{"compound": "a free-standing (001) film of 6 cation layers cut from polar orthorhombic (Pca21) HfO2", "system": "polar axis c, 1×2 cell, with 2 × (OH⁻ added on the positive face and H⁺ added on the negative face), doped with 2 La for Hf and 1 O vacancy per 52 Å² cell, dopants in the outermost cation layer at the polarization's positive face", "method": "LDA on r2SCAN+rVV10 geometries", "remark": "the same calculation in r2SCAN+rVV10 missed its lab check; the doped film is only metastable with the dopants in the middle", "seg. energy w.r.t. mid-film (negative means favorable) [eV per La]": -0.843}
{"compound": "Pca2_1 Hf0.5Zr0.5O2 (001) slab in vacuum (6 cation layers)", "system": "polar axis c, Hf and Zr in alternate planes, 1×2 cell, with 2 × (OH⁻ added on the positive face and H⁺ added on the negative face), doped with 1 La for Hf and 1 interstitial H per 53 Å² cell, dopants in the outermost cation layer at the polarization's positive face", "method": "LDA on r2SCAN+rVV10 geometries", "remark": "the same calculation in r2SCAN+rVV10 missed its lab check; includes a lasting rearrangement of the host with the dopants in the middle", "seg. energy w.r.t. mid-film (negative means favorable) [eV per La]": -1.516}